Calculated properties

r²SCAN gives KSrMgIn (F-43m, no. 216) a DOS near E_F (about ±0.2 eV) of 0.884 states/eV per atom, a Fermi-surface average of v_F of 4.932 10⁵ m/s, a direction-averaged Drude plasma frequency of 4.252 eV and a direction-averaged resistivity scaling figure of merit (ρ_0λ) of 15.66 10⁻¹⁶ Ω m².

HSE predicts that Pt5Au (P4/mmm, no. 123) (biaxially strained by -1.2% in the (001) plane) has a calculated electronic band gap of 0.00 eV.

DFT-LDA gives BaCd2N2 (P-3m1, no. 164) a wavenumber of the lowest-lying optical phonon at the Brillouin zone centre (negative if imaginary) of 91.28 cm-1.

r²SCAN gives Pt8Pd (I4/mmm, no. 139) (remark: without LO-TO splitting) a maximum zone-center phonon frequency (no LO-TO splitting) of 184 cm-1.